Compound, System, Method, Remark, Result
"O-MoO2(acac)*-modified a-TiO2 (4.1 OH per square nanometre), the chemisorbed product of O-H* + MoO2(acac)2 → O-MoO2(acac)* + Hacac", "reaction MoO2(acac)* + H2 → (MoO2(acac)·H2)* (with its H-H bond parted), 1.46 nm² cell", r²SCAN+rVV10, one patch of a glass that a learned potential made; the precursor's own reaction is doubtful, "H-O distance at the transition state (a bond that the reaction forms, shorter of two) 1.27 Å; H-O distance at the transition state (a bond that the reaction forms, longer of two) 1.29 Å; H-H separation in the transition state, bond broken in the reaction 1.06 Å; lower bound on the imaginary frequency along the reaction coordinate at the transition state 1726 cm-1"
"TiN(111) covered by a complete O layer continuing the N sublattice, with H on one third of the O atoms", "reaction O-H* + Hf(OiPr)4 → O-Hf(OiPr)3* + iPrOH (Hf(OiPr)4 = tetraisopropoxohafnium), 1.62 nm² cell", r²SCAN+rVV10, -, dTS(H–O) of the bond formed in the reaction 1.18 Å; dTS(Hf–O) of the bond formed in the reaction 2.16 Å; O–H separation at the saddle point for the bond that breaks 1.21 Å; Hf–O separation at the saddle point for the bond that breaks 2.08 Å; lower bound on the imaginary frequency along the reaction coordinate at the transition state 183 cm-1; zero-point energy correction to the transition-state energy relative to the separated reactants -0.05 eV
"β-Si3N4(0001) with 6.0 OH and 6.0 NH per nm², carrying the product of O-H* + RuCpEt(CO)2 → O-Ru(C5H5)(CO)2* + C2H6", "reaction Ru(C5H5)(CO)2* + H2 → RuH(C5H5)(CO)2* + H* (with that H on an atom that held the fragment), 1.50 nm² cell", r²SCAN+rVV10, the slab has a lower form, "dTS(H–O) of the bond formed in the reaction 1.95 Å; dTS(Ru–H) of the bond formed in the reaction 2.26 Å; H-H separation in the transition state, bond broken in the reaction 0.77 Å; lower bound on the imaginary frequency along the reaction coordinate at the transition state 356 cm-1; zero-point energy correction to the transition-state energy relative to the separated reactants 0.09 eV"
"hydroxylated m-HfO2(-111) (2.3 terminal OH/nm², 2.3 bridging OH/nm²)", "reaction OH* + BuSH → SBu* + H2O (BuSH = butanethiol), 1.31 nm² cell", r²SCAN+rVV10, -, dTS(H–O) of the bond formed in the reaction 1.42 Å; dTS(Hf–S) of the bond formed in the reaction 2.76 Å; S–H separation at the saddle point for the bond that breaks 1.51 Å; lower bound on the imaginary frequency along the reaction coordinate at the transition state 354 cm-1